DFT results

MGGAC run on In2Al in C2/c, (001) surface, 8.9 Å film finished: E_vac − EF = 4.1 eV
HSE12s run on tetragonal Ba₆CaMg (100) surface in #139, slab thickness = 9.5 Å finished: E_vac − EF = 2.4 eV